* Ag3Cu3Sn2 in Pm, -1% biaxial strain in the (100) plane: DFT-PBE DOS near E_F (about ±0.2 eV) 0.289 states/eV per atom, total energy per atom referenced to zero strain 0.995 meV per atom, mean in-plane stress σ_∥ (positive = tensile) -1.002 GPa
* rhodium (Rh): WC DOS near E_F (about ±0.2 eV) 1.308 states/eV per atom, mean Fermi velocity ⟨v_F⟩ 6.111 10⁵ m/s
* Janus PtSSe in P3m1: DFT-PBE (remark: doubtful) DOS near E_F (about ±0.2 eV) 0.145 states/eV per atom
* TiRu2Al in P4/mmm: optB86b-vdW DOS near E_F (about ±0.2 eV) 0.615 states/eV per atom, mean Fermi velocity ⟨v_F⟩ 3.905 10⁵ m/s
* Fe2Co2PdNi3 in Pmm2: LDA (VWN) DOS near E_F (about ±0.2 eV) 0.792 states/eV per atom, spin polarization near the Fermi level -54.61 %, maximum local spin moment 2.868 μB
* NiAgAl2 in R3m: DFT-r2SCAN DOS near E_F (about ±0.2 eV) 0.449 states/eV per atom, mean Fermi velocity ⟨v_F⟩ 5.620 10⁵ m/s
* Ti3SSe5 in P3m1: r2SCAN+rVV10 DOS near E_F (about ±0.2 eV) 0.236 states/eV per atom
* ordered HfSi0.5Ge0.5 in C2/m, on the lattice of Ti2SiGe: DFT-PBEsol DOS near E_F (about ±0.2 eV) 0.280 states/eV per atom, mean Fermi velocity ⟨v_F⟩ 6.098 10⁵ m/s
* PtNi5Al2 in R-3m: SCAN (remark: doubtful) DOS near E_F (about ±0.2 eV) 0.728 states/eV per atom
* ordered In0.5Ga0.5As0.5Sb0.5 in P3m1: DFT-r2SCAN DOS near E_F (about ±0.2 eV) 0.075 states/eV per atom
* TiReGe in P-62m, +2% uniaxial strain along [11-20]: WC (remark: doubtful: the k-mesh, or the interpolation on it, may be too coarse) DOS near E_F (about ±0.2 eV) 0.237 states/eV per atom
* ordered CoCuAl0.5Ga0.5As in Pm, +2.4% biaxial strain in the (100) plane: DFT-PBE DOS near E_F (about ±0.2 eV) 0.433 states/eV per atom, total energy per atom referenced to zero strain 6.887 meV per atom, mean in-plane stress σ_∥ (positive = tensile) 2.960 GPa
* Au2Te2S, free-standing 2D crystal: DFT-r2SCAN DOS near E_F (about ±0.2 eV) 0.580 states/eV per atom
* AuFeOS in R3m, +1.2% biaxial strain in the (0001) plane: rev-vdW-DF2 (remark: doubtful: the average over energy may be far from the value at the Fermi level itself, and can even change the other way) DOS near E_F (about ±0.2 eV) 0.425 states/eV per atom, mean Fermi velocity ⟨v_F⟩ 2.847 10⁵ m/s, spin polarization near the Fermi level -28.29 %
* Hf4C3N in R-3m: LDA+SOC DOS near E_F (about ±0.2 eV) 0.154 states/eV per atom
* AgLi in Pm-3m, on the lattice of AgMg: DFT-PBEsol DOS near E_F (about ±0.2 eV) 0.295 states/eV per atom, Voigt–Reuss–Hill shear modulus 10.40 GPa, polycrystalline Young's modulus (Hill) 27.20 GPa